First-principles data

Formula	Space group	System	Functional	Remark	Result	lab value
WO3	Pm-3m	N substituting for O, 16.7% N	LDA (VWN)	doubtful: the moment doesn't fit the electron count, so bands are partly filled on this k-mesh	M_tot per cell 0.889 μB; largest atomic spin magnetic moment 0.396 μB	-
monoclinic Ni3In2Bi2	C2/m	(110)-oriented surface, 4.0 Å thick	DFT (PBEsol)	-	work function Φ 4.0 eV	-
Cd3SSeTe	Cm	-	Stillinger-Weber (force field)	without LO-TO splitting	highest Γ-point phonon frequency 354 cm-1	-
monoclinic Pb4SnS4Te	Cm	neutral Te_i, supercell size: 30 atoms, reference: pure elements	DFT (PBEsol)	-	formation enthalpy 2.4 eV	-
tetragonal Hf4TiN5	I4/mmm	(110)-oriented surface, 4.5 Å thick	DFT (r2SCAN)	-	work function Φ 2.7 eV	-
monoclinic ZrHfO4	P2_1/m	-	HSE06@PBE	-	computed maximum gap around the Fermi energy 6.500 eV; computed E_gap (HOMO-LUMO) 6.500 eV	-
Si6CGe5	P3m1	neutral Si vacancy (site 3 of 6), 36-atom cell	DFT (PBE)	-	average outward breathing displacement of the defect's nearest neighbours -0.324 Å; maximum displacement of a host atom from its unrelaxed position 0.351 Å	-
monoclinic Al6AsP2Sb3	Cm	-	r²SCAN+rVV10	doubtful: it includes the strain energy of another functional's geometry	Al2AsSb–Al2PSb mixing energy (R3m endmembers as reference) -0.472 meV/atom	-
cubic Na4ClF3	Pm-3m	-	DFT (PBE)	-	B0 35 GPa	-
monoclinic ZrTaN2	C2/m	-	DFT (PBEsol)	-	lattice parameter a 12.15 Å; b 3.049 Å; cell parameter along the c axis 5.299 Å; density ρ 11.27 g/cm3; average nearest-neighbor distance 2.207 Å; conventional unit cell angle β 115.7 degrees	-
orthorhombic CsTlP2S6	Imm2	-	DFT (PBEsol)	without LO-TO splitting	highest Γ-point phonon frequency 636 cm-1	-
monoclinic HfCoNiSi2	C2/m	-	WC	-	near-Fermi-level density of states (DOS, window half-width ≈ 0.2 eV) 0.715 states/eV per atom	-
GeCr2SiTe6	R3	sheet, 4 layers	PBE+D3(BJ)	-	ionization potential (IP) 4.8 eV	-
rock salt NiH	-	(110)-oriented surface, 11.7 Å thick	DFT-LDA	-	near-Fermi-level density of states (DOS, window half-width ≈ 0.2 eV) 0.530 states/eV per atom	-
In3Al2GaSe4Te2	-	sheet	PBE+SOC	-	ionization potential (IP) 5.4 eV	-
M'-YTaO4	-	neutral Ta_i, calculated in a cell of 24 atoms	DFT (PBEsol)	-	M_tot per cell 0.999 μB; largest atomic spin magnetic moment 0.341 μB	-
tetragonal Si2GeC	P-4m2	-	DFT (r2SCAN)	doubtful: the cell and its end members may not have kept one structure	SiGe–SiC mixing energy (F-43m endmembers as reference) 454.4 meV/atom	-
tetragonal TaTe4	P4/mcc	(110)-oriented surface, 18.4 Å thick	DFT-LDA	doubtful: it includes the strain energy of another functional's geometry	surface energy γ 0.4 J/m²	-
monoclinic W3S4Se2	Cm	-	rev-vdW-DF2	-	volume 19 A^3/atom	-
monoclinic CoPtGeSi	P2_1	(001)-oriented surface, 16.5 Å thick	revPBE	-	near-Fermi-level density of states (DOS, window half-width ≈ 0.2 eV) 0.392 states/eV per atom	-
tetragonal Co2HfSi2	I4/mmm	(100)-oriented surface, 9.3 Å thick	optB86b-vdW	-	near-Fermi-level density of states (DOS, window half-width ≈ 0.2 eV) 0.904 states/eV per atom	-
fluorite CeO2	-	-	DFT (PBE)	-	computed band gap 1.9 eV	band gap 3.2 eV (cubic)
rock-salt ScS	Fm-3m	(001) surface, 10.3 Å film	SevenNet-0 (machine-learned potential)	-	surface energy γ 0.5 J/m²	-
Al2Ti	Fm-3m	-	DFT (PBEsol)	-	lattice parameter a 6.147 Å; density ρ 2.912 g/cm3; average nearest-neighbor distance 2.662 Å; closest atom–atom distance 2.662 Å	Al2Ti (I41/amd): density 3.512 g/cm³ (X-ray density)